- (001) PoSe3 surface (Im-3m), 14.7 Å slab: HSE density of states within about 0.2 eV of the Fermi level 0.481 states/eV per atom
- Cr3Mn4 (I4/mmm), (001) surface, 9.7 Å film: r²SCAN density of states within about 0.2 eV of the Fermi level 1.027 states/eV per atom
- Zr-V-Ru compound ZrV4Ru5 (P4/mmm): r2SCAN+D3(BJ) density of states within about 0.2 eV of the Fermi level 1.029 states/eV per atom
- ordered Ta0.5Nb0.5Au (Cmm2): optB88-vdW density of states within about 0.2 eV of the Fermi level 0.750 states/eV per atom, mean Fermi velocity 4.814 10⁵ m/s